{"compound": "gaseous AlH3(NMe3)⁺", "system": "doublet, cation of: trihydrido(trimethylamine)aluminium", "method": "ωB97X-D3(BJ)", "shortest center-to-ligand Al-H distance [Å]": 1.555, "longest Al(center)–H(ligand) distance [Å]": 1.675, "Al–N separation [Å]": 1.938, "minimum bond angle θ(H–Al–H) [degrees]": 53, "maximum H-Al-H angle [degrees]": 130, "narrowest H–Al–N angle [degrees]": 108}
{"compound": "gaseous AlH2(OMe)⁻", "system": "doublet, anion of: dihydrido(methoxo)aluminium", "method": "ωB97X-D3(BJ)", "shortest center-to-ligand Al-H distance [Å]": 1.629, "longest Al(center)–H(ligand) distance [Å]": 1.641, "Al–O separation [Å]": 1.777, "angle H-Al-H [degrees]": 113, "narrowest H–Al–O angle [degrees]": 108, "largest H–Al–O bond angle [degrees]": 109}
{"compound": "gaseous AlH3(C2H4)⁺", "system": "doublet, rearranged, cation of: (ethylene)trihydridoaluminium", "method": "ωB97X-D3(BJ)", "shortest Al–H distance [Å]": 1.582, "shortest Al–C distance [Å]": 2.492}
{"compound": "gaseous AlH3(thf)⁻", "system": "doublet, in loosely held pieces, anion of: trihydrido(tetrahydrofuran)aluminium", "method": "ωB97X-D3(BJ)", "remark": "the ion is at best metastable", "shortest Al–H distance [Å]": 1.639, "Al–O separation [Å]": 4.988}